Calculated properties

According to binary-encounter-Bethe (BEB) theory on G0W0 levels//ωB97X-D3(BJ), gaseous InMeF (name: fluoro(methyl)indium) (remark: not checked against measurements) has a total electron ionization cross section at 70 eV of 8.69 Å², a total electron ionization cross section at 100 eV of 8.75 Å², a total electron ionization cross section at 200 eV of 7.44 Å², a total electron ionization cross section at 500 eV of 4.69 Å² and a total electron ionization cross section at 1000 eV of 2.94 Å².
At the binary-encounter-Bethe (BEB) theory on G0W0 levels//ωB97X-D3(BJ) level, gaseous Ta(GeH3)Cl4 (name: tetrachloro(germyl)tantalum) (remark: not checked against measurements) shows a total electron ionization cross section at 70 eV of 22.9 Å², a total electron ionization cross section at 100 eV of 21.7 Å², a total electron ionization cross section at 200 eV of 16.5 Å², a total electron ionization cross section at 500 eV of 9.40 Å² and a total electron ionization cross section at 1000 eV of 5.62 Å².
According to binary-encounter-Bethe (BEB) theory on G0W0 levels//ωB97X-D3(BJ), gaseous W(SiMe3)F5 (name: pentafluoro(trimethylsilyl)tungsten) (remark: not checked against measurements) has a total electron ionization cross section at 70 eV of 21.8 Å², a total electron ionization cross section at 100 eV of 22.1 Å², a total electron ionization cross section at 200 eV of 18.8 Å², a total electron ionization cross section at 500 eV of 11.7 Å² and a total electron ionization cross section at 1000 eV of 7.27 Å².
According to binary-encounter-Bethe (BEB) theory on G0W0 levels//ωB97X-D3(BJ), gaseous ZnMeEt (name: ethyl(methyl)zinc) (remark: not checked against measurements) has a total electron ionization cross section at 70 eV of 12.5 Å², a total electron ionization cross section at 100 eV of 12.3 Å², a total electron ionization cross section at 200 eV of 10.2 Å², a total electron ionization cross section at 500 eV of 6.33 Å² and a total electron ionization cross section at 1000 eV of 3.98 Å².
According to binary-encounter-Bethe (BEB) theory on G0W0 levels//ωB97X-D3(BJ), gaseous SiFBrI (name: bromofluoroiodosilyl radical) (remark: not checked against measurements) has a total electron ionization cross section at 70 eV of 13.2 Å², a total electron ionization cross section at 100 eV of 12.5 Å², a total electron ionization cross section at 200 eV of 9.48 Å², a total electron ionization cross section at 500 eV of 5.40 Å² and a total electron ionization cross section at 1000 eV of 3.24 Å².
According to binary-encounter-Bethe (BEB) theory on G0W0 levels//ωB97X-D3(BJ), gaseous S(OH)(OEt) (name: ethoxo(hydroxo)sulfur) (remark: not checked against measurements) has a total electron ionization cross section at 70 eV of 12.9 Å², a total electron ionization cross section at 100 eV of 12.8 Å², a total electron ionization cross section at 200 eV of 10.4 Å², a total electron ionization cross section at 500 eV of 6.18 Å² and a total electron ionization cross section at 1000 eV of 3.77 Å².
At the binary-encounter-Bethe (BEB) theory on G0W0 levels//ωB97X-D3(BJ) level, gaseous GeI4 (name: germanium tetraiodide) (remark: not checked against measurements) shows a total electron ionization cross section at 70 eV of 24.8 Å², a total electron ionization cross section at 100 eV of 22.4 Å², a total electron ionization cross section at 200 eV of 16.0 Å², a total electron ionization cross section at 500 eV of 8.68 Å² and a total electron ionization cross section at 1000 eV of 5.09 Å².
According to binary-encounter-Bethe (BEB) theory on G0W0 levels//ωB97X-D3(BJ), gaseous Zn(OtBu) (name: (tert-butoxo)zinc) (remark: not checked against measurements) has a total electron ionization cross section at 70 eV of 16.6 Å², a total electron ionization cross section at 100 eV of 16.4 Å², a total electron ionization cross section at 200 eV of 13.6 Å², a total electron ionization cross section at 500 eV of 8.44 Å² and a total electron ionization cross section at 1000 eV of 5.28 Å².